Simulation summary

NaAgF2 (P63/mmc) / DFT-PBEsol / median optical excitation energy: 8.286 eV
ordered Zn$_{0.75}$Cd$_{0.25}$Se (Amm2) / B1WC / median optical excitation energy: 6.085 eV
Cu$_2$GeSe$_3$ (Cmc2$_1$) / DFT-r2SCAN / median optical excitation energy: 2.300 eV
francium lithium silver sulfide FrLi$_2$AgS$_2$ (C2/m) / DFT-HSE06 / median optical excitation energy: 6.931 eV
Sr₂Y₂Cu₂SeSTe₄ (Amm2) / DFT-HSE06 / median optical excitation energy: 5.150 eV
hafnium zirconium tin sulfide HfZrSn$_2$S$_8$ (P2/m) / HSE06+D3(BJ) / median optical excitation energy: 5.987 eV
RaAlSiH (P3m1) / SCAN0 / median optical excitation energy: 4.263 eV
lithium copper oxide Li$_5$CuO$_4$ (C2/m) / DFT-r2SCAN / median optical excitation energy: 4.127 eV